DFT results

PBEsol gives CdPO₃ (space group R3) (+2.4% uniaxial deformation along [0001], cell otherwise fixed) (remark: doubtful) a me* of 1.64 m0. HSE06 predicts that MgMnTe₂ (space group Cm) has a largest atomic spin magnetic moment of 4.433 μB. PET-OMat-S (machine-learned potential) predicts that Zr2Ti3N5 (space group Immm) has a Hill-averaged shear modulus GH of 140.2 GPa, a Hill Young's modulus EH of 355.1 GPa, a ν_VRH of 0.267, a longitudinal wave speed cL in a polycrystal of 8.461 km s⁻¹, a polycrystalline shear wave velocity of 4.773 km s⁻¹ and a θD^el of 717.6 K. PBEsol gives MgScInC (space group P6̄m2) a ΔHf of -0.18 eV/atom.